First-principles data

When C$_{14}$H$_{6}$Br$_{2}$O$_{2}$ in P$\bar{1}$ (4 GPa) is calculated with DFT-LDA (remark: doubtful), the mean electron mass is 2.04 electron masses.

When Sn$_{5}$S$_{7}$ in P$\bar{3}$m1 ((0001) plane strained biaxially by -0.8%) is calculated with r2SCAN+rVV10, the volume is 23.0 Å³ per atom.

We ran BEEF-vdW on RhCo$_{3}$Ag$_{3}$Au in P$\bar{4}$m2 (with the lattice vectors of RhCo$_{3}$Ag$_{3}$Cu) and found that its density of states within about 0.2 eV of the Fermi level is 1.131 states/eV per atom, its spin polarisation near the Fermi level is -72.10 % and its largest spin moment on one atom is 1.792 μB.

When SrMgPF in P4/nmm is calculated with rev-vdW-DF2, the mean electron mass is 0.44 electron masses.

We ran SCAN+rVV10 on VHfTaO$_{6}$ in P4$_{2}$nm and found that its largest spin moment on one atom is 1.819 μB.

When Mg$_{3}$LaHf$_{2}$ in P4/mmm is calculated with vdW-DF-cx (remark: doubtful: it includes the strain energy of another functional's geometry), the energy of formation is 0.15 eV per atom.

We ran AM05 on ZrTi$_{2}$PdSi$_{4}$ in Pm ((010) plane strained biaxially by +2.4%) and found that its density of states within about 0.2 eV of the Fermi level is 0.485 states/eV per atom.

When Sr$_{3}$PbHf$_{2}$O$_{9}$ in P$\bar{3}$m1 is calculated with DFT (r2SCAN), the onset of strong absorption (10 per μm) is 4.352 eV, the reflectance at 589 nm is 12.35 %, the refractive index at 589 nm is 2.084, the extinction coefficient at 589 nm is 0.000, the refractive index at 193 nm is 2.902 and the extinction coefficient at 193 nm is 0.789.